We ran DD-r2SCAN on interstitial N (N(i)) in ordered Hf0.5Zr0.5O2 (space group Pc, no. 7) (ordered phase of the alloy, minimum-energy defect configuration at each q) (remark: the supercell may bias an open shell's anisotropy; not checked against measurements) and found that its lowest eigenvalue of the elastic dipole tensor in charge state 0 (positive for lattice expansion) is 1.5 eV, its P_2 (q = 0), elastic dipole tensor eigenvalue with P_1 ≤ P_2 ≤ P_3 (positive for expansion) is 10.9 eV and its maximum eigenvalue of the elastic dipole tensor P_ij for q = 0 (positive = expansive) is 17.2 eV.
We ran HSE06 on As on O's site in α-quartz SiO2 (space group P3221) (in its lowest form at each charge) (remark: the supercell may bias an open shell's anisotropy; not checked against measurements) and found that its lowest eigenvalue of the elastic dipole tensor in charge state 0 (positive for lattice expansion) is 1.6 eV, its P_2 (q = 0), elastic dipole tensor eigenvalue with P_1 ≤ P_2 ≤ P_3 (positive for expansion) is 4.1 eV and its maximum eigenvalue of the elastic dipole tensor P_ij for q = 0 (positive = expansive) is 12.5 eV.
We ran r²SCAN on Hg on Mg's site in MgO (space group Fm-3m) (in its lowest form at each charge) (remark: the supercell may bias an open shell's anisotropy; not checked against measurements) and found that its lowest principal value of the elastic dipole tensor for q = +1, E_F = E_VBM (positive = expansive) is 9.8 eV, its middle eigenvalue of the elastic dipole tensor, charge state +1, E_F at the valence band maximum (positive for lattice expansion) is 9.8 eV and its maximum eigenvalue of the elastic dipole tensor P_ij for q = +1 and E_F = E_VBM (positive = expansive) is 15.6 eV.
When interstitial He (He(i)) in 4H-silicon carbide (at the energy minimum of the migration path) is calculated with GGA-PBEsol (remark: a rival form or path lies close; not checked against measurements), the lowest eigenvalue of the elastic dipole tensor in charge state 0 (positive for lattice expansion) is 3.3 eV, the P_2 (q = 0), elastic dipole tensor eigenvalue with P_1 ≤ P_2 ≤ P_3 (positive for expansion) is 5.3 eV and the maximum eigenvalue of the elastic dipole tensor P_ij for q = 0 (positive = expansive) is 5.3 eV.
We ran HSE06 on Zr replacing Sc (ZrSc) in cubic scandium oxide (lowest formation energy configuration for each q) (remark: not checked against measurements) and found that its lowest principal value of the elastic dipole tensor for q = -1, E_F = E_VBM (positive = expansive) is 4.7 eV, its middle eigenvalue of the elastic dipole tensor, charge state -1, E_F at the valence band maximum (positive for lattice expansion) is 7.4 eV and its maximum eigenvalue of the elastic dipole tensor P_ij for q = -1 and E_F = E_VBM (positive = expansive) is 9.4 eV.
When the F–vacancy complex (FO–VLa) in hexagonal lanthanum oxide (lowest formation energy configuration for each q) is calculated with r²SCAN (remark: not checked against measurements), the lowest principal value of the elastic dipole tensor for q = -4, E_F = E_VBM (positive = expansive) is 3.3 eV, the middle eigenvalue of the elastic dipole tensor, charge state -4, E_F at the valence band maximum (positive for lattice expansion) is 16.1 eV and the maximum eigenvalue of the elastic dipole tensor P_ij for q = -4 and E_F = E_VBM (positive = expansive) is 17.0 eV.
When the Si–vacancy complex (SiAl–VO) in alpha-alumina (space group R-3c, no. 167) (lowest formation energy configuration for each q) is calculated with DD-r2SCAN (remark: not checked against measurements), the lowest principal value of the elastic dipole tensor for q = -1, E_F = E_VBM (positive = expansive) is 2.6 eV, the middle eigenvalue of the elastic dipole tensor, charge state -1, E_F at the valence band maximum (positive for lattice expansion) is 7.0 eV and the maximum eigenvalue of the elastic dipole tensor P_ij for q = -1 and E_F = E_VBM (positive = expansive) is 28.4 eV.
When interstitial Cu (Cu(i)) in ferroelectric orthorhombic hafnium oxide (at the energy minimum of the migration path) is calculated with r²SCAN (remark: the supercell may bias an open shell's anisotropy; not checked against measurements), the lowest principal value of the elastic dipole tensor for q = +2, E_F = E_VBM (positive = expansive) is 10.7 eV, the middle eigenvalue of the elastic dipole tensor, charge state +2, E_F at the valence band maximum (positive for lattice expansion) is 11.4 eV and the maximum eigenvalue of the elastic dipole tensor P_ij for q = +2 and E_F = E_VBM (positive = expansive) is 23.1 eV.
We ran DD-r2SCAN on Si on Al's site next to a vacancy of Al in wurtzite AlN (space group P63mc) (in its lowest form at each charge) (remark: not checked against measurements) and found that its lowest principal value of the elastic dipole tensor for q = -2, E_F = E_VBM (positive = expansive) is -13.4 eV, its middle eigenvalue of the elastic dipole tensor, charge state -2, E_F at the valence band maximum (positive for lattice expansion) is 10.5 eV and its maximum eigenvalue of the elastic dipole tensor P_ij for q = -2 and E_F = E_VBM (positive = expansive) is 13.6 eV.
When Mo replacing Ge (MoGe) in rutile germanium dioxide (lowest formation energy configuration for each q) is calculated with r²SCAN (remark: the supercell may bias an open shell's anisotropy; not checked against measurements), the lowest eigenvalue of the elastic dipole tensor in charge state 0 (positive for lattice expansion) is 7.6 eV, the P_2 (q = 0), elastic dipole tensor eigenvalue with P_1 ≤ P_2 ≤ P_3 (positive for expansion) is 10.6 eV and the maximum eigenvalue of the elastic dipole tensor P_ij for q = 0 (positive = expansive) is 16.3 eV.
When zinc incorporated on the boron sublattice in c-BN (ground-state structure at each charge state q) is calculated with HSE06 (remark: not checked against measurements), the lowest principal value of the elastic dipole tensor for q = +1, E_F = E_VBM (positive = expansive) is 21.2 eV, the middle eigenvalue of the elastic dipole tensor, charge state +1, E_F at the valence band maximum (positive for lattice expansion) is 21.2 eV and the maximum eigenvalue of the elastic dipole tensor P_ij for q = +1 and E_F = E_VBM (positive = expansive) is 29.6 eV.
When interstitial H in zinc-blende ZnSe (space group F-43m) (in the lowest form on its migration path) is calculated with HSE06 (remark: not checked against measurements), the lowest principal value of the elastic dipole tensor for q = +1, E_F = E_VBM (positive = expansive) is 5.3 eV, the middle eigenvalue of the elastic dipole tensor, charge state +1, E_F at the valence band maximum (positive for lattice expansion) is 5.3 eV and the maximum eigenvalue of the elastic dipole tensor P_ij for q = +1 and E_F = E_VBM (positive = expansive) is 8.0 eV.
We ran HSE06 on Hg replacing In (HgIn) in bixbyite indium oxide (space group Ia-3, no. 206) (lowest formation energy configuration for each q) (remark: not checked against measurements) and found that its lowest principal value of the elastic dipole tensor for q = -1, E_F = E_VBM (positive = expansive) is 6.4 eV, its middle eigenvalue of the elastic dipole tensor, charge state -1, E_F at the valence band maximum (positive for lattice expansion) is 7.9 eV and its maximum eigenvalue of the elastic dipole tensor P_ij for q = -1 and E_F = E_VBM (positive = expansive) is 8.0 eV.
We ran DD-r2SCAN on the C–Mg complex (CO–MgGa) in β-gallium oxide (space group C2/m, no. 12) (lowest formation energy configuration for each q) (remark: the pair may not be bound; not checked against measurements) and found that its lowest principal value of the elastic dipole tensor for q = -1, E_F = E_VBM (positive = expansive) is -3.3 eV, its middle eigenvalue of the elastic dipole tensor, charge state -1, E_F at the valence band maximum (positive for lattice expansion) is 13.8 eV and its maximum eigenvalue of the elastic dipole tensor P_ij for q = -1 and E_F = E_VBM (positive = expansive) is 17.5 eV.
We ran GGA-PBEsol on interstitial F (F(i)) in sinoite (disilicon dinitride oxide) (at the energy minimum of the migration path) (remark: not checked against measurements) and found that its lowest principal value of the elastic dipole tensor for q = -1, E_F = E_VBM (positive = expansive) is 2.8 eV, its middle eigenvalue of the elastic dipole tensor, charge state -1, E_F at the valence band maximum (positive for lattice expansion) is 4.7 eV and its maximum eigenvalue of the elastic dipole tensor P_ij for q = -1 and E_F = E_VBM (positive = expansive) is 11.4 eV.
We ran r²SCAN on interstitial O (O(i)) in zinc-blende aluminum arsenide (at the energy minimum of the migration path) (remark: a rival form or path lies close; not checked against measurements) and found that its lowest eigenvalue of the elastic dipole tensor in charge state 0 (positive for lattice expansion) is 2.2 eV, its P_2 (q = 0), elastic dipole tensor eigenvalue with P_1 ≤ P_2 ≤ P_3 (positive for expansion) is 2.7 eV and its maximum eigenvalue of the elastic dipole tensor P_ij for q = 0 (positive = expansive) is 13.2 eV.